Computed values

Q: What does HSE06 (partly with r2SCAN force constants) + T-matrix and Boltzmann transport give for Pt on C's site in 3C-SiC (F-43m) (neutral, 1e20 defects/cm³) (remark: the same calculation in r2SCAN missed its lab check; from a small supercell, whose images affect the defect strongly)?
A: The k_L (T = 200 K) is 173 W/(m K), the k_L (T = 400 K) is 130 W/(m K) and the k_L (T = 600 K) is 103 W/(m K).

Q: What does r2SCAN + T-matrix and Boltzmann transport give for carbon on the gallium site (C_Ga) in GaAs (neutral charge state, 1 unpaired electron, defect concentration 1 × 10²⁰ cm⁻³) (remark: this method missed its lab check; leaves out scattering by the defect's spin or reorientation; the change in the bonds probably reaches beyond the atoms calculated)?
A: The k_L (T = 200 K) is 35.9 W/(m K), the k_L (T = 400 K) is 20.7 W/(m K) and the k_L (T = 600 K) is 14.5 W/(m K).

Task: estimate the HSE06 (partly with r2SCAN force constants) + T-matrix and Boltzmann transport result for an interstitial tantalum atom (Taᵢ) in AlN (+5 charge state, 1 × 10²⁰ defects per cm³, excluding scattering by free carriers, isotropic average) (remark: the same calculation in r2SCAN missed its lab check on dopants that give free carriers; the defect's scattering is probably a little low).
Answer: k_L (T = 200 K) 89.4 W/(m K), k_L (T = 400 K) 61.3 W/(m K) and k_L (T = 600 K) 49.4 W/(m K)

Q: What does r2SCAN + T-matrix and Boltzmann transport give for lead on the germanium site (Pb_Ge) in zinc-blende Ge₀.₅Si₀.₅ (#216) (ordered model, charge q = 0, n_def = 1×10²⁰ cm⁻³) (remark: this method missed its lab check; the real, disordered material conducts heat much less well)?
A: The k_L (T = 200 K) is 56.0 W/(m K), the k_L (T = 400 K) is 34.7 W/(m K) and the k_L (T = 600 K) is 26.5 W/(m K).

Task: estimate the HSE06 (partly with r2SCAN force constants) + T-matrix and Boltzmann transport result for Li on In's site in ZnInGaO4 (R3m) (ordered model, charge -2, no free-carrier scattering, 1e20 defects/cm³, averaged over directions) (remark: the same calculation in r2SCAN missed its lab check on dopants that give free carriers; the defect's scattering is probably a little low; the real, disordered material conducts heat much less well; rough, as an atom is too loosely held to be harmonic).
Answer: k_L (T = 200 K) 30.4 W/(m K), k_L (T = 400 K) 14.6 W/(m K) and k_L (T = 600 K) 9.69 W/(m K)

Q: What does PBEsol (partly with r2SCAN force constants) + T-matrix and Boltzmann transport give for selenium on the phosphorus site (Se_P) in InP (charge state +1, free-carrier scattering neglected, defect concentration 1 × 10²⁰ cm⁻³) (remark: the same calculation in r2SCAN missed its lab check on dopants that give free carriers; the defect's scattering is probably a little low)?
A: The k_L (T = 200 K) is 42.7 W/(m K), the k_L (T = 400 K) is 21.8 W/(m K) and the k_L (T = 600 K) is 13.9 W/(m K).

Q: What does HSE06 (partly with r2SCAN force constants) + T-matrix and Boltzmann transport give for copper on the magnesium site (Cu_Mg) in MgO (charge state -1, free-carrier scattering neglected, defect concentration 1 × 10²⁰ cm⁻³) (remark: the same calculation in r2SCAN missed its lab check on dopants that give free carriers; the defect's scattering is probably a little low)?
A: The k_L (T = 200 K) is 65.3 W/(m K), the k_L (T = 400 K) is 33.6 W/(m K) and the k_L (T = 600 K) is 21.8 W/(m K).